Simulation summary

compound, system, method, remark, ¹¹⁵In quadrupole coupling C_Q (eQV_zz/h) [MHz]
low-density amorphous InGaZnO4 (5.53 g/cm³), "In atom (bonded to 5 O; 3.85 Å from the defect) at an O vacancy holding one H (charge +1; as H on metal; the missing O was bonded to 1 In and 2 Zn; nearest metals Zn at 1.5 Å, Zn at 1.6 Å, In at 2.5 Å, Ga at 2.9 Å and Zn at 3.4 Å)", LAK on r2SCAN geometries, "such values missed their lab check, which had only other elements; a learned potential made the glass", -196